First-principles data

Calculations on lithium sodium sulfate (NaLiSO4) (#82) with MACE-MPA-0 (machine-learned potential) yield a Hill shear modulus of 13.59 GPa, a modulus of elasticity (Hill average) of 36.33 GPa, a single-crystal elastic constant C11 of 58.13 GPa, a single-crystal elastic constant C12 of 27.42 GPa, a single-crystal elastic constant C13 of 29.27 GPa and a single-crystal elastic constant C33 of 47.28 GPa.

With Stillinger-Weber (force field), we obtain for ordered ZnS0.8Te0.2 (#160) a softest optical mode frequency at q = 0 (negative if unstable) of 45.40 1/cm.

Calculations on LaPd4Zn (F-43m) with PET-OMAD-S (machine-learned potential) yield a single-crystal elastic constant C11 of 162.7 GPa, a single-crystal elastic constant C12 of 106.3 GPa and a single-crystal elastic constant C44 of -5.63 GPa.

Calculations on Ca5NbO6 (#12) (+2.4% strain along [100], no Poisson relaxation) with HSE06 yield a computed band gap of 0.00 eV.

With HSE06, we obtain for Y2SbSe (#12) a cell volume per atom of 26.8 Å³ per atom.

Calculations on La2ScSbTe6 (Cm) with HSE06+D3(BJ) yield a computed lowest direct bandgap of 1.181 eV.

With rev-vdW-DF2, we obtain for As4Se3 (R-3m) (-0.75% uniaxial strain along [1-100]) (remark: without LO-TO splitting) an ω_max(Γ) of 262 1/cm.

Calculations on AgSbF4 (#123) with HSE06 yield a computed lowest direct bandgap of 3.794 eV.

With HSE06, we obtain for AgCuHgSnS4 (#82) (+1% biaxial strain parallel to (100)) a computed band gap of 0.80 eV.

With PET-MAD-S 1.6 (machine-learned potential), we obtain for HgAlTlSnBr4 (#8) (remark: doubtful: it relaxed to a cell whose proportions differ from the given one's by over 8%) a Hill shear modulus of 6.75 GPa, a modulus of elasticity (Hill average) of 17.52 GPa, a highest Γ-point phonon frequency of the simulation cell of 187.3 1/cm, an energy relative to the composition-weighted average of HgTl2SnBr4 and HgAl2SnBr4 in their C2/m forms of 13.53 meV atom⁻¹, a Poisson's ratio νH in the Hill approximation of 0.298 and a longitudinal acoustic velocity (polycrystalline average) of 2.050 km s⁻¹.

Calculations on ordered CoIrSb2Te0.5Se1.5 (#1) with HSE06 yield a computed band gap of 1.20 eV.

With GW (G0W0@r2SCAN), we obtain for SrPdF6 (#225) a computed band gap of 6.62 eV.

Calculations on InAl7N5AsP2 (#6) (uniaxial [010] strain of +1%) with evGW@r2SCAN yield a computed band gap of 0.88 eV.

Calculations on Nb3Au2 (#139) (uniaxial [100] strain of -1.5%) with PET-OMat-S (machine-learned potential) yield a strain energy per atom of 1.450 meV atom⁻¹ and a σ_uniaxial (tensile > 0) of -1.723 GPa.

Calculations on ordered Sn0.5Ge0.5O (#99) with r2SCAN+rVV10 yield a cell volume per atom of 15.3 Å³ per atom.

With LAK, we obtain for ordered NaMgP0.5As0.5 (#99) (remark: doubtful: the cell isn't fully relaxed) a direction-averaged hole mass mh (harmonic mean) of 0.472 m_e.